According to r2SCAN+rVV10, Na/Ta co-doped CaTiO3 perovskite (4 Na replacing Ca and 4 Ta replacing Ti per 8 f.u.) (one quasi-random cell, stress-free, space group P1) (remark: not checked against measurements) has an average length of the bonds to tantalum of 1.976 angstrom, a shortest Ta–ligand distance of 1.937 angstrom, an effective coordination number of Ta of 6, a largest deviation of Ta from its ideal lattice site of 0.06 angstrom and a largest deviation of O from its ideal lattice site of 0.53 angstrom.